Computed values

We ran DFT-r2SCAN on CuAg3Si2Se6 [P1] and found that its electron effective mass m* is 0.14 m₀.
When ordered Ga2SeTe1.5S0.5 [P1] is calculated with BEEF-vdW, the electron effective mass m* is 0.16 m₀.
We ran DFT-HSE06 on CaGa2Se2Te2 [Cccm] and found that its electron effective mass m* is 0.33 m₀.
We ran DFT-r2SCAN on ordered KNa0.25Li0.75S0.5Se0.5 [Fmm2] and found that its electron effective mass m* is 0.32 m₀.
When titanium orthosilicate [P63mc] is calculated with GAM, the electron effective mass m* is 3.10 m₀.
When Ga2AlB2N5 [R3m] is calculated with TASK, the electron effective mass m* is 0.41 m₀.
We ran DFT-r2SCAN on Ba3Se2Te [P-3m1] and found that its electron effective mass m* is 0.41 m₀.
We ran WC on SrSnF6 [P312] and found that its electron effective mass m* is 0.83 m₀.